DFT results

According to hybrid DFT (HSE06), interstitial O near the a-HfO₂/a-In₂O₃ interface (interface 1, 2.4 Å into a-HfO₂, bonds to 1 Hf + 2 O (q = +2) and to 2 Hf + 2 In (q = -2)) (remark: one site in one model; the defect moves or rebonds away from this site; this method missed its lab check) has an isotropic HFCC (17O) of the atom with the largest spin population, charge state -1 of -79.2 MHz. According to hybrid DFT (HSE06), Ga on Hf's site near the interface of amorphous HfO2 on amorphous InGaZn4O7 (6.0 Å into the amorphous HfO2 from interface 2, at a site bonded to 6 O) (remark: one site in one model; a charge may be bound only by the small cell; this method missed its lab check) has an isotropic HFCC (17O) of the atom with the largest spin population, charge state 0 of -51.8 MHz. At the hybrid DFT (HSE06) level, interstitial O near the interface of amorphous La2O3 on amorphous SiO2 (5.3 Å into the amorphous La2O3 from interface 1, bonded to 3 La + 1 O at charge +2, bonded to 4 La at charge -2) (remark: one site in one model; this method missed its lab check) shows an isotropic HFCC (17O) of the atom with the largest spin population, charge state -1 of -56.7 MHz.